Calculated properties

Q: What does rev-vdW-DF2//r2SCAN+rVV10 give for the reaction HBr(g) → Br(surface) + 1/2 H2(g) on Br adsorbed on clean Ag(111), coverage 3.5 nm⁻² (0.86 nm² cell) (remark: r2SCAN+rVV10 missed its lab check)?
A: The mean ΔE_rxn from zero up to this coverage is -1.18 eV.

Q: What does a mean-field microkinetic model on optB88-vdW//rev-vdW-DF2 (worse than guessing on published processes) give for thermal ALD of Ir on Ir(100) using Ir(acac)3 and Si2H6 (doses: 10 Pa for 2 s then 100 Pa for 10 s, with 5 s purges, acac: acetylacetonate) (remark: this model missed its lab check; the model has no sink for the precursor's carbon, so any that stays limits growth; saturation is unsure, as dense layers rebuild the surface; no growth of Ir, with solid SiC favoured; that may be false, as this functional puts deposition too far uphill)?
A: The net number of Ir atoms deposited per unit area per cycle at 300 °C is 0.00 atoms/nm².

Q: What does r2SCAN on r2SCAN+rVV10 geometries give for a surface Si atom (bonded to 4 O, and to C of the adsorbate; 1.4 Å below the adsorbate-free surface's top heavy atom) beside intact adsorbed MgCp2 on dehydrated amorphous SiO2 surface exposing strained silicon atoms and bearing 1.4 free OH groups per square nanometer (coverage 0.69 per nm²) (remark: one small patch, and a learned potential made the glass; the surface is metastable, as it has a lower form; partly dissociated, with a bond stretched by over 18%; at best metastable, as a reacted form is lower)?
A: The Bader atomic charge q(Si) in the electronic ground state is 3.13 e and the Bader charge of Si with the core hole (hole charge included) is 2.89 e.

Q: What does HSE06 give for an In_{Zr} center in monoclinic zirconium dioxide (remark: a further charge may be stable; not checked against measurements)?
A: The most positive thermodynamically stable charge state is 1 e and the lowest charge state that is stable is -1 e.

Task: estimate the DD-r2SCAN result for a Co_{Zn} center in ZnSe (zinc selenide) (in its lowest form at each charge) (remark: not checked against measurements).
Answer: diagonal component of the isotropic elastic dipole tensor, P_11 = P_22 = P_33 (charge state 0, positive for lattice expansion) -0.3 eV

Q: What does HSE06-D3(BJ)//r2SCAN+rVV10 give for the reaction As(CH3)3(g) → As(CH3)2* + CH3* (dissociative adsorption; As(CH3)2 goes to the P atom and CH3 to the Ga atom) at two bonded surface atoms (bare Ga and bare P) on clean GaP(110) (1.25 nm² cell) (remark: not checked against measurements)?
A: The initial-state adsorption energy ΔE_ads (negative if energetically favourable) is -1.49 eV and the final-state energy referenced to the separated reactants is -1.51 eV.

Q: What does harmonic transition-state theory on rev-vdW-DF2 give for conversion of the ring species cyclo[CH2CH2CH2CH2CH2]* to cyclo[CH2CH2CH2CH2CH]* with release of H* onto Rh(100) (remark: this method missed its lab check on barriers)?
A: The log₁₀ of the forward rate constant k_f (s⁻¹) at 200 °C is 8.9, the log₁₀ of the forward rate constant k_f (s⁻¹) at 300 °C is 9.5, the log₁₀ of the forward rate constant k_f (s⁻¹) at 400 °C is 10.0, the log10(k_rev/s⁻¹) at 300 °C, per site at unit coverages is 7.5 and the log10 of the reaction probability per incident gas molecule at 300 °C is -0.8.

Q: What does HSE06 on r2SCAN geometries give for a Zn atom (bonded to 4 O; 2.78 Å from the defect) at interstitial H (charge -1; as a hydroxyl; nearest metals Ga at 2.4 Å, Zn at 2.6 Å, Zn at 2.7 Å, Zn at 2.8 Å and Zn at 2.8 Å) in amorphous Ga-Zn-O with Ga:Zn = 1:5 (remark: such values missed their lab check; a learned potential made the glass; metals trap two of the electrons, and in HSE06 such forms are almost never as stable as charge +1; includes a lasting rearrangement of the glass)?
A: The ⁶⁷Zn NQCC (C_Q) is 27.9 MHz.

Task: estimate the PBEsol with a finer k-mesh on r2SCAN+rVV10 geometries result for a shorted capacitor of wurtzite Zn0.67Mg0.33O (0001) between Re(0001) electrodes (8 cation planes thick, ordered alloy with zigzag chains of the rarer cation, hcp Re strained to fit the film, single domain) (remark: the same calculation in r2SCAN+rVV10 missed its lab check; an interface reacted; a band edge is near the Fermi level in r2SCAN+rVV10, so carriers may spill into the film; includes any change in the interface's bonding).
Answer: change in electron barrier height on polarisation reversal (pointing away from the electrode minus towards it) -0.78 eV

Q: What does RPBE//r2SCAN+rVV10 give for the reaction O-H* + MoO2Cl2 → O-MoO2Cl* + HCl (first ligand exchange) on amorphous HfO2 with 6.7 OH per nm² (1.19 nm² cell) (remark: r2SCAN+rVV10 missed its lab check on barriers; one patch of a glass that a learned potential made; other bonds change too; the path ends above the lowest product, and the step's own rise may be far lower; the saddle may be that of another motion)?
A: The overall energy barrier including desorption (largest rise from any state to a later one) is 0.20 eV.

Task: estimate the HSE06 result for Ge on La's site in rhombohedral LaAlO3 (R-3c) (with the pure elements as reservoirs) (remark: a hybrid suits this metal reservoir poorly; not checked against measurements).
Answer: formation energy with the Fermi level at midgap 7.56 eV, thermodynamically stable charge state at E_F = E_VBM + E_g/2 -1 e, formation energy (charge +1, Fermi level at VBM) 5.96 eV and formation energy (charge -1, Fermi level at VBM) 10.30 eV

Q: What does RPBE on rescaled r2SCAN geometries give for the V_C–S complex in WC (tungsten carbide) (P-6m2, no. 187) (S next to 6 W and 8 C) (remark: not checked against measurements)?
A: The interstitial S–vacancy binding energy without zero-point correction (positive = attractive) is 7.18 eV and the vacancy trap binding energy for the sulfur interstitial (attraction positive, r2SCAN ZPVE included) is 7.18 eV.

Q: What does a mean-field microkinetic model on rev-vdW-DF2 (worse than guessing on published processes) give for thermal ALD of Mo on Mo(110) from MoH2Cp2, then H2O (doses: 10 Pa for 2 s then 100 Pa for 10 s, with 5 s purges) (remark: this model missed its lab check; the precursor already loosens a ligand as it lands; the model has no sink for the precursor's carbon, so any that stays limits growth; saturation is unsure, as dense layers rebuild the surface; self-limited growth, with solid MoC favoured)?
A: The net number of Mo atoms deposited per unit area per cycle at 400 °C is 0.69 atoms/nm².

Q: What does HSE06 on r2SCAN+rVV10 geometries give for a bilayer of GaSe-type In2SeTe (Se-In-In-Te from the bottom) in AbbA CaaC stacking (sites lettered from the bottom, anions in capitals) (remark: not checked against measurements)?
A: The theoretical band gap E_g is 1.5 eV.

Task: estimate the HSE06-D3//r2SCAN+rVV10 result for O3 on hydroxylated MgO(111) bearing 13.1 bridging OH groups per nm² (coverage 1.09 per nm², intact) (remark: not checked against measurements; its spin isn't that in which it was relaxed; the program warned about an electronic state; the gap nearly closes, so it's sensitive to the cell and method).
Answer: adsorption energy E_ads (negative = exothermic) -0.16 eV

Task: estimate the r2SCAN+rVV10//rev-vdW-DF2 result for the reaction SiH2Cl2* → SiHCl2* + H* on Si-terminated MnP-type RhSi(011) (axes b < a < c) precovered with 4.4 PF3 per nm² (1.58 nm² cell) (remark: the same calculation in rev-vdW-DF2 missed its lab check on clean surfaces' barriers; it binds differently on the clean surface).
Answer: transition-state destabilization relative to the clean surface, both energies referenced to the gas (positive = less stable) 0.39 eV

Task: estimate the r2SCAN+rVV10 result for the reaction Si-O + HCl → Si-Cl + H-O of one molecule with one Si-O bond in non-crystalline Hf2Si2O5N2 (at one 1.61 Å bond picked for a low transition state, with the attacked Si bonded to 3 O and 1 N, and the leaving O to 2 Si at an angle of 176° to the bond) (remark: not checked against measurements; a learned potential made the glass; the search is unsure in glasses with a metal).
Answer: energy of the pre-reaction complex relative to the gas-phase molecule and the bare glass 0.13 eV

Task: estimate the r2SCAN on HSE06 geometries result for V_{O}-F_{O} in θ-aluminum oxide (charge 0, spin 1/2, on the O site with 3 Al at a mean 1.83 Å and the O site with 3 Al at a mean 1.79 Å, about C1 symmetry, nucleus: F with 3 Al at 1.92 to 2.14 Å, part of the defect, 2.14 Å from the atom with the most spin).
Answer: spin-up minus spin-down electron count in the atom's Voronoi cell 0.035 electrons

Q: What does HSE06 on r2SCAN geometries give for an O atom (bonded to 1 In and 2 Ga; 2.98 Å from the defect) at an O vacancy (charge +2; the missing O was bonded to 1 In and 2 Ga; nearest metals Ga at 1.9 Å, Ga at 2.3 Å, In at 2.5 Å, In at 3.0 Å and Ga at 3.2 Å) in a-InGaZnO (In:Ga:Zn = 2:3:1) (remark: such values missed their lab check; a learned potential made the glass)?
A: The oxygen-17 quadrupolar coupling C_Q is 6.00 MHz.

Q: What does r2SCAN on HSE06 geometries give for N_{i}-Si_{Al} in AlN (aluminum nitride) (charge -1, spin 1/2, about C1 symmetry, nucleus: Al with 4 N at 1.89 to 1.91 Å, 2.69 Å from the atom with the most spin) (remark: this charge is never the stable one; the isotropic part lacks core polarization)?
A: The ²⁷Al isotropic hyperfine coupling constant is -3.67 MHz and the b(²⁷Al) = (A_∥ − A_iso)/2 is 6.69 MHz.

Task: estimate the LDA on r2SCAN+rVV10 geometries result for a free-standing (001) film of 6 cation layers cut from tetragonal (P42/nmc) Hf0.5Zr0.5O2 (indexed on a 3.6 × 3.6 × 5.2 Å cell, Hf and Zr in alternate planes, with 1 HCl taken up on each face per 26 Å² cell) (remark: not checked against measurements; the film left that phase as it relaxed, and what it became depends on the search; the bare film is only metastable).
Answer: reaction energy per HCl taken up by the bare film (negative if exothermic) -2.312 eV

Task: estimate the HISS result for an interfacial Ge dangling bond (Si₂Ge back-bonds) at SiO2 on unstrained Si0.25Ge0.75(001) (1.4 Å into the Si0.25Ge0.75 from interface 1, total charge 0, reaction: Ge-H → bare Ge + H in a nearby bond) (remark: one path at one site in one model; the same calculation in HSE06 missed its lab check).
Answer: total-energy change from initial to final state 1.73 eV

Task: estimate the r²SCAN result for F interstitial at the Si-core 30° basal Shockley partial dislocation in SiC (silicon carbide) (P63mc, no. 186) (4H polytype, Burgers vector 1/3⟨1-100⟩, line along ⟨11-20⟩, glide plane (0001), core structure: glide set, with its core atoms paired along the line, one defect per 12.3 Å of line).
Answer: nearest-neighbour distance of F in the bulk, charge state -1 1.86 Å and Löwdin charge of F in the bulk, charge state -1 -0.44 e

Q: What does ωB97M-V//ωB97X-D3(BJ) give for the gas-phase dissociation SnH3(hmds) → SnH2(hmds) + H (hmds: bis(trimethylsilyl)amido) (remark: not checked against measurements)?
A: The D_0 is 3.12 eV.

Task: estimate the r2SCAN+rVV10 result for a substrate-free (-201) film of beta-Ga2O3 (C2/m) made up of 6 cationic layers (indexed on a 12.2 × 3.0 × 5.8 Å cell, 2×1 cell, with 1 × (O replaced by 2 Cl) on each face per 45 Å² cell) (remark: not checked against measurements).
Answer: effective CN in cation plane 1, numbered from the surface inward and averaged over both faces 4.5, effective CN in cation plane 2, numbered from the surface inward and averaged over both faces 4.9 and effective CN in cation plane 3, numbered from the surface inward and averaged over both faces 4.9

Q: What does RPBE//rev-vdW-DF2 give for the reaction Al(C2H5)(acac)* → Al(acac)* + C2H5* on Al-terminated Ni2Al3(10-11) (acac: acetylacetonate) (remark: the saddle has no imaginary mode on a rigid slab)?
A: The activation energy from the adsorbed reactant is 1.01 eV.

Q: What does r2SCAN+rVV10//rev-vdW-DF2 give for the reaction Sc(acac)3* → Sc(acac)2* + acac* on Al/Sc-terminated Al3Sc(111) precovered with 15.3 Al per nm² (2.03 nm² cell, acac: acetylacetonate) (remark: the same calculation in rev-vdW-DF2 missed its lab check on clean surfaces' barriers; the barrier may be far too high, as the path may not begin at the reactant's lowest pose; the surface itself rearranges; DFT didn't follow the whole path)?
A: The TS energy vs. gas-phase reactant is -1.40 eV.

Task: estimate the RPBE//rev-vdW-DF2 result for the elementary step Co(CH3N(CH3)CH2CHN(CH3)CH3)Cl2* ⟶ CoCl2* + CH3N(CH3)CH2CHN(CH3)CH3* on Co/Si-terminated CoSi2(110) (remark: the barrier may be too low, as DFT didn't follow the whole path).
Answer: activation energy from the adsorbed reactant 0.25 eV

Task: estimate the rev-vdW-DF2//r2SCAN+rVV10 result for the reaction 1/2 O2(g) → O(surface) on Cl-terminated Ge(100)-(2×1) (one Cl on each dimer atom) after adsorption of 1.6 O per nm² (1.28 nm² cell) (remark: r2SCAN+rVV10 missed its lab check on metals; a rebuilt layer, which a real surface needn't reach).
Answer: mean ΔE_rxn from zero up to this coverage -2.38 eV and average ΔE of reaction over the coverage range from 0.8 per nm² to the present coverage -2.38 eV

Q: What does HISS give for a Cu_{Y} center in cubic yttria (on the Y site with 6 O neighbours at a mean 2.28 Å, net spin 2 μB at charge 0 and 1 μB at charge -1, in a metastable form at charge 0) (remark: this method missed its lab check)?
A: The charge-state transition level (-1/0) referenced to the VBM is 1.76 eV and the charge-state transition level (-1/0) under the CBM is 4.66 eV.

Task: estimate the harmonic transition-state theory on RPBE//rev-vdW-DF2 result for CH3I* → CH3* + I* on Si-terminated ZrSi2(021) (c < a < b).
Answer: log₁₀ of the forward rate constant k_f (s⁻¹) at 200 °C 3.7, log₁₀ of the forward rate constant k_f (s⁻¹) at 300 °C 5.3, log₁₀ of the forward rate constant k_f (s⁻¹) at 400 °C 6.4, log10(k_rev/s⁻¹) at 300 °C, per site at unit coverages -11.0 and log10 of the reaction probability per incident gas molecule at 300 °C -9.4

Task: estimate the harmonic transition-state theory on r2SCAN+rVV10//rev-vdW-DF2 result for the reaction acac* → CH3C(CH)O* + CH3CO* on Al/Cu-terminated η2-CuAl(001) (axes b < c < a) (acac: acetylacetonate) (remark: the same calculation in rev-vdW-DF2 missed its lab check on barriers).
Answer: log₁₀ of the forward rate constant k_f (s⁻¹) at 200 °C 5.0, log₁₀ of the forward rate constant k_f (s⁻¹) at 300 °C 6.1, log₁₀ of the forward rate constant k_f (s⁻¹) at 400 °C 6.9 and log10(k_rev/s⁻¹) at 300 °C, per site at unit coverages 7.1